Calculated properties

| Formula | Space group | System | Theory | Remark | Result | experimental value |
|---|---|---|---|---|---|---|
| Ar–Nb pair (neutral atoms, isolated) | - | lowest electronic state found, head-on collision, by centre-of-mass energy | scalar-relativistic LDA | not checked against measurements | r$_{min}$ at 1 eV 2.052 angstrom; r$_{min}$ at 3 eV 1.875 angstrom; r$_{min}$ at 10 eV 1.622 angstrom; r$_{min}$ at 30 eV 1.351 angstrom; r$_{min}$ at 100 eV 1.052 angstrom; r$_{min}$ at 300 eV 0.804 angstrom | - |
| aqueous cleavage of the Si-O bond of Si(OH)2-O in the ring Si(OH)2O(Si(OH)2O)2 (a cluster model of strained SiO2) by HF | - | 3 further explicit waters, etchant at 1 mol/L, associative path | PBE0-D3(BJ)/SMD//B3LYP-D4 | this method missed its lab check | reactant-complex free energy at 25 °C, referenced to the free reactants 3.1 kJ/mol; ΔG at 25 °C from the separated reactants to the first transition state (Si–F bond formation with hydrogen transfer) 46.5 kJ/mol; ΔG(INT) vs. separated reactants (adduct, 25 °C) 35.5 kJ/mol; Gibbs free energy of TS2 (Si–O bond cleavage with H transfer) relative to the separated reactants at 25 °C 40.8 kJ/mol; Gibbs free energy change from the separated reactants to the product complex at 25 °C -5.5 kJ/mol | - |
| anatase titanium dioxide | #141 | $\mathrm{Al_{Ti}}$ defect, in its lowest form at each charge | hybrid DFT (HSE06) | not checked against measurements | relaxation volume in charge state -1 with the Fermi level at the valence band maximum -3.5 Å^3; ΔV$_{rel}$ (q = -1, E$_{F}$ = E$_{C}$) -3.3 Å^3; biaxial strain coefficient of the formation energy ((001) plane, tensile strain positive) in charge state -1, Fermi energy at the valence-band maximum -15 meV/%; rate of change of formation energy with axial tensile strain, stress applied along [100] only, charge -1, electron chemical potential at the valence band maximum -6 meV/% | - |
| amorphous SiO2 with 4.1 OH per nm² | - | reaction O-H* + TiBr4 → O-TiBr3* + HBr, 1.45 nm² cell, gas at 10 Pa | transition-state theory on ωB97M-V//r2SCAN+rVV10 | r2SCAN+rVV10 missed its lab check on sticking probabilities; a higher saddle may lie on the way; a lower path may exist; one patch of a glass that a learned potential made; the slab has a lower form | common logarithm of the rate coefficient for the reverse process (per second) at 250 °C 9.3; base-10 logarithm of the reactive sticking coefficient, 250 °C -3.3 | - |
| indium zinc oxide (amorphous, 1 In per 3 Zn) | - | O atom (bonded to 4 Zn; 2.86 Å from the defect) at interstitial H (charge -1; as H on metal; nearest metals Zn at 1.7 Å, Zn at 1.8 Å, In at 2.7 Å, Zn at 2.7 Å and Zn at 2.9 Å) | LAK on r2SCAN geometries | such values missed their lab check; a learned potential made the glass; usually not the lowest form at this charge; the sign means little, as η is near 1 | ¹⁷O quadrupolar coupling constant C_Q -2.16 MHz | - |
| low-density amorphous structure of InGaZnO$_{4}$ at 5.53 grams per cubic centimetre | - | Zn atom (bonded to 4 O; 3.82 Å from the defect) at an O vacancy holding two H (charge +2; as one H on metal and a hydroxyl; the missing O was bonded to 3 In and 1 Ga; nearest metals Ga at 1.9 Å, In at 2.3 Å, In at 2.4 Å, In at 2.6 Å and In at 3.5 Å) | HSE06 on r2SCAN geometries | such values missed their lab check; a learned potential made the glass; includes a lasting rearrangement of the glass; the sign means little, as η is near 1 | C_Q(⁶⁷Zn) -44.7 MHz | - |
| wurtzite indium nitride | #186 | $\mathrm{As_{In}}$ defect, charge +2, no free-carrier scattering, 1e20 defects/cm³, averaged over directions | PBEsol (partly with r2SCAN force constants) + T-matrix and Boltzmann transport | the same calculation in r2SCAN missed its lab check on dopants that give free carriers; the defect's scattering is probably a little low; the host's gap nearly or wholly closes in this functional | κ$_{lat}$ at 300 K with the defect modeled as a pure force-constant perturbation 66.5 W m⁻¹ K⁻¹ | - |
| wurtzite-type AlN with scandium on 25% of the cation sites, filling adjoining basal planes sequentially | - | stress-free, Al36Sc12N48 cell | DFT-PBEsol | the same calculation in r2SCAN+rVV10 missed its lab check | kt2 (electromechanical coupling) 7.6 % | - |
| surface dissociation of HI* to H* + I* on Ru(0001) precovered by iodine (5.9 atoms nm⁻²) | - | 1.02 nm² cell | rev-vdW-DF2 | this method missed its lab check on clean surfaces' barriers; any barrier to entering the layer is left out; the saddle is mainly another motion than the bond's breaking | transition-state energy relative to the gas-phase reactant -0.55 eV | - |
| rutile TiO$_{2}$ supercell (8 formula units) with 1 Al substituting for Ti and 1 F for O | - | lowest arrangement found, (110) film clamped to the lattice of RuO2, space group Cm | DFT (LDA) | not checked against measurements | strain energy relative to the unstrained cell 94.0 meV per formula unit; average in-plane stress (tensile positive) 6.4 GPa; in-plane lattice-mismatch strain via basal parameter a (negative if compressive) -2.36 %; in-plane strain ε$_{c}$ imposed through lattice constant c (tensile > 0) 5.59 % | - |
| gas-phase dissociative ionization e⁻ + AlMe2(StBu) → AlMe2⁺ + StBu + 2 e⁻ | - | - | ωB97M-V//ωB97X-D3(BJ) | not checked against measurements | thermochemical threshold at 0 K 10.05 eV | - |
| the gas-phase ion-pair formation e⁻ + SnClBr → SnBr⁺ + Cl⁻ + e⁻ | - | - | ωB97M-V//ωB97X-D3(BJ) | not checked against measurements | thermochemical threshold at 0 K 7.39 eV | - |
| gas-phase reaction SiCl3(OtBu) → SiCl3(OH) + Me2C=CH2 | - | - | transition-state theory on r2SCAN-D4//PBE0-D3(BJ) | not checked against measurements | decadic logarithm of k∞ in s⁻¹ at a temperature of 200 °C -4.9; decadic logarithm of k∞ in s⁻¹ at a temperature of 300 °C -1.6; decadic logarithm of k∞ in s⁻¹ at a temperature of 400 °C 0.7 | - |
| β-Si$_{3}$N$_{4}$(0001) surface with 6.0 NH$_{2}$ and 6.0 NH groups per nm² | - | etch step (*N)2(*NH)Si(NH2) + H2O(g) → (*N)2Si(NH2)(OH)···*NH2 (H2O adding across the Si-N back bond (to *NH)), 1.50 nm² cell | transition-state theory on HSE06-D3(BJ)//r2SCAN+rVV10 | r2SCAN+rVV10 missed its lab check on barriers | log10 of the gas-surface reaction rate per open site in s⁻¹ at 1 Torr and 25 °C, gas phase as the initial state -24.3; log10 of the gas-surface reaction rate per open site in s⁻¹ at 1 Torr and 250 °C, gas phase as the initial state -13.2; log10 of the gas-surface reaction rate per open site in s⁻¹ at 1 Torr and 600 °C, gas phase as the initial state -7.1; log10 of the rate constant (s⁻¹) from the adsorbed state at 25 °C -20.1; log10 of the rate constant (s⁻¹) from the adsorbed state at 250 °C -6.4; log10 of the rate constant (s⁻¹) from the adsorbed state at 600 °C 0.9 | - |
| Au–Hg pair (neutral atoms, isolated) | - | lowest electronic state found, classical scattering by the repulsive part of the potential, by centre-of-mass energy | scalar-relativistic MP2 | not checked against measurements | transport cross section at 100 eV 6.13 Å² | - |
| clean Pt(111) | - | reaction RuCp2 → Ru(C5H5)* + C5H5* (RuCp2 = bis(cyclopentadienyl)ruthenium), 1.07 nm² cell | r2SCAN+rVV10 | not checked against measurements; its electronic state is in doubt | annealed-surface reaction energy, separated reactants to adsorbed products -2.80 eV | - |
| an O vacancy in a stack of amorphous Al2O3 between TiN(001) electrodes with 5.2 more O per nm² | - | 1.9 Å from the electrode's outer plane at interface 1, at a site bonded to 2 Al + 1 Ti, 8.6×10¹³ per cm² | LAK | one site in one model; includes a wider rearrangement of the stack; only its sign was checked against measurements | electron barrier shift (positive for an increase in effective work function) -0.66 eV | - |
| non-crystalline HfO$_{2}$ with 6.7 surface OH groups per square nanometer | - | dichlorobis(cyclopentadienyl)hafnium adsorbed on a full inhibitor layer of aniline (bound by aniline + OH* → C6H6N* + H2O; 4.2 per nm²), less one molecule per cell,, 1.19 nm² cell, gas at 10 Pa | transition-state theory on HSE06-D3(BJ)//r2SCAN+rVV10 | not checked against measurements; one patch of a glass that a learned potential made; with estimated vibrations | log10 of the equilibrium fractional coverage by the intact molecule at 250 °C, ignoring reactions -4.7 | - |
| orthorhombic dinickel silicide (Ni$_{2}$Si) | #62 | (111) surface, outer planes as cut: Si/Ni/Ni/Ni at depths of 0.0/0.6/0.7/0.9 Å, axes: 5.0 × 3.7 × 7.0 Å | r2SCAN+rVV10//rev-vdW-DF2 | not checked against measurements | vacuum work function 4.96 eV | Ni2Si (Pnma): work function = 4.94 eV |
| [Ca(C$_{5}$H$_{7}$O$_{2}$)(H$_{2}$O)$_{5}$]⁺ dissolved in water | - | pentagonal bipyramidal, singlet, ligand bound by 2 carbonyl O; ligand, in any protonation state: acetylacetonate | B3LYP-D4/C-PCM with no outer waters | - | distance from the most positive H to its bonded O atom 0.969 angstrom; ZPE correction 597.5 kJ/mol; calcium coordination number (CN) 7 | - |
| aqueous [MoO3(O2)]²⁻ | - | roughly trigonal bipyramidal, singlet, ligand bound by 2 O; ligand, in any protonation state: peroxide | B3LYP-D4/C-PCM with no outer waters | - | highest vibrational wavenumber in the harmonic approximation 911 cm⁻¹ | - |
| c-silicon | - | $\mathrm{In_{Si}}$ defect, charge 0, spin 1/2, about Cs symmetry, nucleus: Si with 4 Si at 2.35 to 2.36 Å, 3.72 Å from the atom with the most spin | r2SCAN on HSE06 geometries | the cell is far too small for this state | integrated spin magnetization in the atom's Voronoi volume 0.022 electrons | - |
| gas-phase reaction W2O4Cl4 → 2 WO2Cl2 | - | - | r2SCAN+rVV10//PBE0-D3(BJ) | not checked against measurements | ΔH_298 of dissociation 74.6 kJ/mol | - |
| interstitial H near the interface of SiO2 on the polar faces of Al0.25Ga0.75N | - | 4.8 Å into the Al0.25Ga0.75N from interface 2, the N face, (000-1), of Al0.25Ga0.75N against SiO2, bonded to 1 N at charge +1, bonded to 2 Al + 1 Ga at charge -1 | hybrid DFT (HSE06) | one site in one model | M$_{tot}$ (spin) for charge state +1 0.00 μB; shortest bond distance from the H atom, to a neighbouring N, charge state +1 1.009 angstrom; IAO-based partial atomic charge on H at total charge +1 0.24 e | - |
| cubic magnesium oxide (MgO) | #225 | anion-plane coherent twin interface on (111) | DFT (r2SCAN) | not checked against measurements | planar fault energy 692 mJ/m² | - |
| adsorbed CN layer on the Si-terminated (210) surface of TiSi (lattice constants b < c < a) | - | 0.97 nm² cell | rev-vdW-DF2 | lies above a mixture of thinner and denser layers in rev-vdW-DF2 | electron work function at a surface coverage of 10.3 nm⁻² 7.99 eV; mean net charge per adsorbate from Bader analysis, coverage 10.3 per nm² -0.93 e | - |
| O-vacancy defect near the interface of an amorphous Al$_{2}$O$_{3}$ film on amorphous SiO$_{2}$ | - | 1.2 Å into the amorphous Al2O3 from interface 1, total charge 0, reaction: the O vacancy + H2 → 2 H on its cations | r2SCAN+rVV10 + transition-state theory with a kT/h prefactor | one path at one site in one model; not checked against measurements | log10(k$_{forward}$ [s⁻¹]), ZPE included, at 125 °C 10.7; log10(k$_{forward}$ [s⁻¹]), ZPE included, at 400 °C 11.8; log10 of the ZPE-corrected reverse rate constant in s⁻¹ at 125 °C -20.2; log10 of the ZPE-corrected reverse rate constant in s⁻¹ at 400 °C -6.4 | - |
| electron attachment to an isolated SiCl(NH$_{2}$)$_{3}$ molecule with dissociation into neutral SiCl(NH$_{2}$)$_{2}$ and the NH$_{2}$⁻ anion | - | - | B2GP-PLYP-D3(BJ)//ωB97X-D3(BJ) | not checked against measurements | thermochemical threshold at 0 K 4.06 eV | - |
| hydroxylated monoclinic ZrO2(-111), with 4.5 bridging OH per nm² | - | surface Zr atom (bonded to 6 O, and to O of the adsorbate; 1.8 Å below the adsorbate-free surface's top heavy atom) beside reacted H2O2 (split into HO2 (on Zr) and H (on O)), coverage 0.75 per nm² | r2SCAN ΔSCF on r2SCAN+rVV10 geometries | its lab check passed, but had no case like this; its calibration, in a metal, may not carry over; other products may be lower; less sure for a transition metal in a compound | zirconium 3d5/2 ionisation energy referred to the adsorbate-free surface's vacuum level after calibration against a single measured line 186.09 eV | - |
| free-standing pristine monolayer 1H-WSe2, at 6% biaxial tension | - | - | r2SCAN+rVV10 | - | highest occupied molecular orbital (HOMO) energy with respect to vacuum -5.33 eV; LUMO energy relative to the vacuum level -4.56 eV | - |
| cubic tantalum (Ta) | #229 | $\mathrm{S_{i}}$ defect | DFT (r2SCAN) | - | relaxation volume V$_{rel}$ calculated with a supercell of 216 lattice sites 19.1 Å^3; shortest defect–Ta distance 2.24 angstrom; Bader charge on the S point-defect atom -1.70 e | - |
| hexagonal Lu$_{3}$NiGa$_{5}$ | #189 | r2SCAN structure | r2SCAN with spin–orbit coupling + Boltzmann transport with a constant mean free path | not checked against measurements | relative resistivity change in a transverse magnetic field (orbital effect, averaged over three axes, B times mean free path of 100 T nm) 2.3 %; relative resistivity change in a transverse magnetic field (orbital effect, averaged over three axes, B times mean free path of 1000 T nm) 68 %; longitudinal orbital MR ratio [ρ(B) − ρ(0)]/ρ(0) at Bℓ = 100 T nm, three-axis mean 0.86 %; longitudinal orbital MR ratio [ρ(B) − ρ(0)]/ρ(0) at Bℓ = 1000 T nm, three-axis mean 17 % | - |